Simulation summary

| crystal | system | method | remark | minimum N(molecule)–H(inhibitor) distance [Å] | elevation of the precursor's Hf above the highest non-hydrogen atom of the undisturbed layer [Å] | net charge of the adsorbed molecule by Bader charge analysis [e] |
|---|---|---|---|---|---|---|
| amorphous HfO₂ with 6.7 OH/nm² | tetrakis(dimethylamido)hafnium adsorbed on a full inhibitor layer of hexanethiol (bound by HexSH + OH* → C6H13S* + H2O; 4.2 per nm²), less one molecule per cell,, 1.19 nm² supercell | r2SCAN+rVV10 | one patch of a glass that a learned potential made; the reference layer relaxed to a lower form | 2.56 | 1.2 | 0.01 |
| amorphous SiO₂ with 4.1 OH/nm² | (cyclopentadienyl)tris(dimethylamido)hafnium adsorbed on a full inhibitor layer of methanesulfonic acid (bound by MeSO3H + OH* → CH3SO3* + H2O; 3.4 per nm²), 1.45 nm² supercell | r2SCAN+rVV10 | one patch of a glass that a learned potential made; the slab has a lower form | 2.43 | 2.2 | 0.04 |